Calculations on V_O near the a-ZrO2/a-Al2O3 interface (z = 4.2 Å into a-ZrO2 (z = 0 at interface 1), bonding neighbors: 3 Zr) with HSE06 (remark: one site in one model; the glass itself may hold the carrier; a nearby site is lower; a lower state of another sort isn't counted; a lower structure may be missing; this method missed its lab check) yield an E_t − E_v (+2/+1), a-ZrO2 of 4.22 eV, a (+2/+1) charge transition level below the CBM of amorphous ZrO2 of 0.85 eV, an E_t − E_v (+2/+1), a-Al2O3 of 4.25 eV and a (+2/+1) charge transition level below the CBM of amorphous Al2O3 of 1.19 eV.
Calculations on H interstitial near the amorphous ZrO2/amorphous SiO2 interface (distance to interface 1 = 4.6 Å, in a-ZrO2, CN(O) = 1 at q = +1, CN(Zr) = 3 at q = -1) with TASK (remark: one site in one model; one charge is only metastable; the glass itself may hold the carrier; the H stays a proton, with its electrons on the stack's own atoms; the same calculation in HSE06 missed its lab check) yield an E_t − E_v (+1/0), a-ZrO2 of 4.95 eV.